{"formula": "In-Ga-Zn oxide (amorphous, 1:4:1 metal atomic ratio)", "case": "O atom (neighbours Ga at 1.85 Å (which has 4 O), Zn at 1.93 Å (3 O), Ga at 2.01 Å (4 O); 2.54 Å from the defect) at an O vacancy holding one H (charge 0; as H on metal; the missing O was bonded to 2 Ga and 1 Zn; nearest metals Ga at 1.8 Å, Ga at 2.0 Å, Zn at 2.1 Å, Ga at 2.9 Å and Ga at 3.6 Å)", "xc": "LAK on r2SCAN geometries", "remark": "a learned potential made the glass; it may ionize in a larger cell; this form is never the stable one in HSE06", "integrated s spin density within the atom's PAW sphere [electrons]": 0.012, "spin-up minus spin-down p occupancy of the atom's PAW sphere [electrons]": 0.033}
{"formula": "underdense amorphous InGaZnO₄ of density 4.75 g/cm³", "case": "In atom (neighbours O at 2.05, 2.06, 2.12, 2.19 and 2.32 Å; nearest metal Ga at 3.19 Å; 4.32 Å from the defect) at an O vacancy (charge +1; the missing O was bonded to 1 In and 2 Ga; nearest metals In at 1.8 Å, Ga at 1.8 Å, Ga at 2.8 Å, Ga at 3.2 Å and Zn at 3.6 Å)", "xc": "LAK on r2SCAN geometries", "remark": "a learned potential made the glass; this form is never the stable one in HSE06", "integrated s spin density within the atom's PAW sphere [electrons]": 0.003, "spin-up minus spin-down p occupancy of the atom's PAW sphere [electrons]": 0.003, "d contribution to the atomic spin moment inside the PAW sphere [electrons]": 0.001}
{"formula": "amorphous In-Zn mixed oxide with a molar In-to-Zn ratio of 1:2", "case": "In atom (neighbours O at 2.10, 2.10, 2.10 and 2.26 Å; nearest metal Zn at 2.89 Å; 1.81 Å from the defect) with the most spin in its sphere at an O vacancy (charge +1; the missing O was bonded to 1 In and 3 Zn; nearest metals Zn at 1.7 Å, In at 1.8 Å, Zn at 2.2 Å, Zn at 2.7 Å and In at 3.2 Å)", "xc": "LAK on r2SCAN geometries", "remark": "a learned potential made the glass; it may ionize in a larger cell; this form is never the stable one in HSE06", "integrated s spin density within the atom's PAW sphere [electrons]": 0.064, "spin-up minus spin-down p occupancy of the atom's PAW sphere [electrons]": 0.048, "d contribution to the atomic spin moment inside the PAW sphere [electrons]": 0.008}
{"formula": "amorphous In-Ga mixed oxide with a molar In-to-Ga ratio of 1:5", "case": "O atom (neighbours Ga at 1.83 Å (which has 3 O), Ga at 1.91 Å (5 O), Ga at 1.93 Å (5 O); 2.63 Å from the defect) at an O vacancy (charge +1; the missing O was bonded to 4 Ga; nearest metals Ga at 1.9 Å, Ga at 2.2 Å, Ga at 2.3 Å, Ga at 2.4 Å and Ga at 3.5 Å)", "xc": "LAK on r2SCAN geometries", "remark": "a learned potential made the glass; it may ionize in a larger cell; this form is never the stable one in HSE06", "integrated s spin density within the atom's PAW sphere [electrons]": 0.008, "spin-up minus spin-down p occupancy of the atom's PAW sphere [electrons]": 0.048}
{"formula": "In-Ga-Zn oxide (amorphous, 2:1:2 metal atomic ratio)", "case": "In atom (neighbours O at 2.16, 2.20, 2.21 and 2.21 Å; nearest metal Zn at 3.07 Å; 1.97 Å from the defect) with the most spin in its sphere at an O vacancy (charge +1; the missing O was bonded to 3 In and 1 Zn; nearest metals In at 2.0 Å, Zn at 2.1 Å, In at 2.2 Å, In at 2.6 Å and Zn at 3.6 Å)", "xc": "r2SCAN", "remark": "a learned potential made the glass; this form is never the stable one in HSE06", "integrated s spin density within the atom's PAW sphere [electrons]": 0.115, "spin-up minus spin-down p occupancy of the atom's PAW sphere [electrons]": 0.088, "d contribution to the atomic spin moment inside the PAW sphere [electrons]": 0.002}
{"formula": "amorphous In-Ga-Zn oxide (In:Ga:Zn = 1:3:2)", "case": "Zn atom (neighbours O at 1.86 and 1.89 Å; nearest metal Ga at 2.79 Å; 1.39 Å from the defect) at an O vacancy holding one H (charge 0; as H on metal; the missing O was bonded to 2 Ga and 1 Zn; nearest metals Zn at 1.4 Å, Ga at 1.9 Å, Ga at 2.3 Å, Zn at 3.1 Å and Zn at 3.7 Å)", "xc": "HSE06 on r2SCAN geometries", "remark": "a learned potential made the glass; this form is never the stable one in HSE06", "integrated s spin density within the atom's PAW sphere [electrons]": 0.043, "spin-up minus spin-down p occupancy of the atom's PAW sphere [electrons]": 0.057, "d contribution to the atomic spin moment inside the PAW sphere [electrons]": 0.016}
{"formula": "amorphous In-Ga mixed oxide with a molar In-to-Ga ratio of 1:2", "case": "In atom (neighbours O at 2.09, 2.10, 2.16, 2.16 and 2.19 Å; nearest metal Ga at 3.33 Å; 4.75 Å from the defect) at an O vacancy (charge +1; the missing O was bonded to 1 In and 2 Ga; nearest metals Ga at 1.8 Å, Ga at 1.9 Å, In at 2.0 Å, Ga at 3.0 Å and Ga at 3.3 Å)", "xc": "HSE06 on r2SCAN geometries", "remark": "a learned potential made the glass; this form is never the stable one in HSE06", "integrated s spin density within the atom's PAW sphere [electrons]": 0.002, "spin-up minus spin-down p occupancy of the atom's PAW sphere [electrons]": 0.001, "d contribution to the atomic spin moment inside the PAW sphere [electrons]": 0.000}
{"formula": "In-Ga-Zn oxide (amorphous, 4:2:3 metal atomic ratio)", "case": "In atom (neighbours O at 2.11, 2.14, 2.30, 2.35, 2.39 and 2.56 Å; nearest metal Ga at 3.03 Å; 2.07 Å from the defect) at an O vacancy (charge +1; the missing O was bonded to 2 In and 1 Ga; nearest metals Ga at 1.7 Å, In at 2.0 Å, In at 2.1 Å, In at 3.1 Å and Ga at 3.2 Å)", "xc": "r2SCAN", "remark": "a learned potential made the glass; this form is never the stable one in HSE06", "integrated s spin density within the atom's PAW sphere [electrons]": 0.034, "spin-up minus spin-down p occupancy of the atom's PAW sphere [electrons]": 0.035, "d contribution to the atomic spin moment inside the PAW sphere [electrons]": 0.009}
{"formula": "In-Ga-Zn oxide (amorphous, 2:1:1 metal atomic ratio)", "case": "In atom (neighbours O at 2.11, 2.13, 2.14, 2.21 and 2.27 Å; nearest metal Ga at 3.29 Å; 4.88 Å from the defect) at an O vacancy (charge +1; the missing O was bonded to 4 In; nearest metals In at 1.9 Å, In at 2.3 Å, In at 2.5 Å, In at 2.7 Å and In at 3.6 Å)", "xc": "LAK on r2SCAN geometries", "remark": "a learned potential made the glass; this form is never the stable one in HSE06", "integrated s spin density within the atom's PAW sphere [electrons]": 0.002, "spin-up minus spin-down p occupancy of the atom's PAW sphere [electrons]": 0.001, "d contribution to the atomic spin moment inside the PAW sphere [electrons]": 0.001}
{"formula": "In-Ga-Zn oxide (amorphous, 4:1:1 metal atomic ratio)", "case": "Zn atom (neighbours O at 1.92, 1.93, 1.97 and 2.13 Å; nearest metal Zn at 3.09 Å; 2.26 Å from the defect) at interstitial H (charge 0; as H on metal; nearest metals Zn at 1.8 Å, Zn at 2.3 Å, Zn at 2.3 Å, Ga at 2.3 Å and Ga at 2.5 Å)", "xc": "HSE06 on r2SCAN geometries", "remark": "a learned potential made the glass; the structure isn't a minimum in HSE06; this form is never the stable one in HSE06", "integrated s spin density within the atom's PAW sphere [electrons]": -0.003, "spin-up minus spin-down p occupancy of the atom's PAW sphere [electrons]": -0.004, "d contribution to the atomic spin moment inside the PAW sphere [electrons]": 0.004}
{"formula": "In-Ga-Zn oxide (amorphous, 1:1:4 metal atomic ratio)", "case": "Zn atom (neighbours O at 1.99, 2.01, 2.11, 2.12 and 2.30 Å; nearest metal Zn at 3.00 Å; 3.66 Å from the defect) at interstitial H (charge 0; as H on metal; nearest metals Zn at 1.7 Å, Zn at 1.8 Å, Ga at 3.1 Å, Ga at 3.2 Å and Zn at 3.7 Å)", "xc": "LAK on r2SCAN geometries", "remark": "a learned potential made the glass; the structure isn't a minimum in HSE06; this form is never the stable one in HSE06", "integrated s spin density within the atom's PAW sphere [electrons]": -0.002, "spin-up minus spin-down p occupancy of the atom's PAW sphere [electrons]": -0.001, "d contribution to the atomic spin moment inside the PAW sphere [electrons]": 0.006}
{"formula": "amorphous In-Ga-Zn oxide (In:Ga:Zn = 2:3:1)", "case": "Ga atom (neighbours O at 1.82, 1.86, 1.86 and 1.86 Å; nearest metal In at 3.04 Å; 4.83 Å from the defect) at an O vacancy (charge +1; the missing O was bonded to 1 In, 2 Ga and 1 Zn; nearest metals Ga at 1.8 Å, Ga at 2.3 Å, In at 2.3 Å, Zn at 2.8 Å and Ga at 3.4 Å)", "xc": "r2SCAN", "remark": "a learned potential made the glass; this form is never the stable one in HSE06", "integrated s spin density within the atom's PAW sphere [electrons]": 0.002, "spin-up minus spin-down p occupancy of the atom's PAW sphere [electrons]": 0.003, "d contribution to the atomic spin moment inside the PAW sphere [electrons]": 0.001}